First-principles data

Formula	System	Functional	Shortest N–Ru bond length between adsorbate and surface [angstrom]	Maximum C-C bond length within the adsorbate [angstrom]	Adsorbate C–N bond length [angstrom]
(CH3)3CNH2 adsorbed on CO-precovered Ru(0001) with 7.9 CO per nm²	in-plane cell area 1.02 nm²	rev-vdW-DF2	2.22	1.54	1.50